Calculated properties

Crystal; Symmetry; Functional; Remark; Result
tetragonal cesium rubidium calcium chloride CsRbCaCl4; I4mm; LDA; -; m_h* (harmonic average over directions) 2.540 m0
tetragonal AgH4MoNSe4; I-4; rMGGAC; -; m_h* (harmonic average over directions) 1.244 m0
tetragonal beryllium magnesium zinc sulfide BeMgZn2S4; P-42m; LDA; -; "m_h* (harmonic average over directions) 0.517 m0; modulus of rigidity (Hill average) 34.92 GPa; Young's modulus (Voigt–Reuss–Hill average) 91.77 GPa; highest zone-center phonon frequency of the computed cell 513.6 cm⁻¹; energy of mixing ΔE_mix (reference states: BeZn3S4 and BeMg3S4, both in space group P-43m) 9.549 meV/atom; ν_VRH 0.314"
rhombohedral Sc2ZnSiO6; R3; r2SCAN+D3(BJ); -; m_h* (harmonic average over directions) 1.533 m0
NaScH4; Cmcm; r2SCAN+D3(BJ); -; m_h* (harmonic average over directions) 1.257 m0
triclinic Li2Sn2BrCl5; P1; r2SCAN+rVV10; doubtful; m_h* (harmonic average over directions) 2.132 m0
Cs2Sr2SbAs; P4mm; mTASK; -; m_h* (harmonic average over directions) 1.600 m0
tetragonal ordered CdS0.8Te0.2; I-4; r2SCAN; -; m_h* (harmonic average over directions) 0.341 m0
monoclinic beryllium mercury zinc telluride Be2HgZnTe4; Cm; PBEsol; -; "m_h* (harmonic average over directions) 0.225 m0; modulus of rigidity (Hill average) 25.46 GPa; Young's modulus (Voigt–Reuss–Hill average) 65.57 GPa; ν_VRH 0.288; polycrystalline longitudinal sound velocity 3.697 km/s"
rhombohedral Pb2Zn3S2Se3; R3m; r2SCAN+rVV10; -; m_h* (harmonic average over directions) 0.547 m0
Li2AlBSe4; I-4; AK13; -; m_h* (harmonic average over directions) 0.679 m0
monoclinic magnesium hafnium titanium nitride Mg3HfTi2N6; C2/m; r2SCAN; -; m_h* (harmonic average over directions) 0.435 m0
trigonal strontium cadmium fluoride SrCd2F6; P-31m; r2SCAN; -; m_h* (harmonic average over directions) 3.676 m0
tetragonal GaBP2; P-4m2; MGGAC; -; m_h* (harmonic average over directions) 0.280 m0
monoclinic sodium lithium lutetium sulfide NaLi2Lu3S6; C2/m; PBEsol; -; "m_h* (harmonic average over directions) 0.584 m0; modulus of rigidity (Hill average) 35.12 GPa; Young's modulus (Voigt–Reuss–Hill average) 86.24 GPa; highest zone-center phonon frequency of the computed cell 291.4 cm⁻¹; energy of mixing ΔE_mix (reference states: LiLuS2 and NaLuS2, both in space group R-3m) 11.06 meV/atom; ν_VRH 0.228"
triclinic Cd2Zn4Se4STe; P1; LDA; -; m_h* (harmonic average over directions) 0.211 m0
orthorhombic potassium lithium antimonide KLi2Sb; Pmmn; PBEsol+D3; -; m_h* (harmonic average over directions) 0.340 m0
tetragonal potassium indium iodide K4InI5; I4/m; PBEsol; -; "m_h* (harmonic average over directions) 0.663 m0; modulus of rigidity (Hill average) 6.05 GPa; Young's modulus (Voigt–Reuss–Hill average) 15.76 GPa; elastic modulus C11 28.25 GPa; elastic modulus C12 7.72 GPa; elastic modulus C13 3.67 GPa"
monoclinic Rb2Pb2STe2; C2/m; r2SCAN; -; "m_h* (harmonic average over directions) 0.541 m0; highest zone-center phonon frequency of the computed cell 203.8 cm⁻¹"
tetragonal Pb5SSe3Te; I4mm; r2SCAN; -; m_h* (harmonic average over directions) 0.277 m0
monoclinic BaSrCdB2O6; Cm; r2SCAN; doubtful; m_h* (harmonic average over directions) 1.445 m0
triclinic cesium gallium chloride CsGaCl3; P-1; PBEsol; doubtful; m_h* (harmonic average over directions) 1.881 m0
TiSi3C4; Amm2; GLLB-SC; doubtful; m_h* (harmonic average over directions) 0.831 m0
cubic Ba2LuAsO6; Fm-3m; vdW-DF2; doubtful; m_h* (harmonic average over directions) 1.617 m0
cubic Rb3OI; Pm-3m; LDA; -; "m_h* (harmonic average over directions) 0.879 m0; modulus of rigidity (Hill average) 13.73 GPa; Young's modulus (Voigt–Reuss–Hill average) 34.27 GPa; elastic modulus C11 48.55 GPa; elastic modulus C12 9.73 GPa"
YInV2O8; I-4; AM05; -; m_h* (harmonic average over directions) 2.323 m0
trigonal calcium magnesium phosphide CaMg5P4; P-3m1; r2SCAN; -; m_h* (harmonic average over directions) 0.361 m0
Li2LaScTe4; P2/m; r2SCAN+D3(BJ); -; m_h* (harmonic average over directions) 0.516 m0
KLaSrF6; P3; LDA; doubtful; m_h* (harmonic average over directions) 2.000 m0
tetragonal indium gallium aluminum phosphide In2GaAl3P6; P-4m2; LDA; -; m_h* (harmonic average over directions) 0.257 m0
rhombohedral barium molybdenum tungsten oxide Ba6MoWO12; R-3; PBEsol; doubtful; m_h* (harmonic average over directions) 3.931 m0
monoclinic cesium potassium gold arsenide CsK3Au2As2; Pm; TASK; doubtful; m_h* (harmonic average over directions) 2.899 m0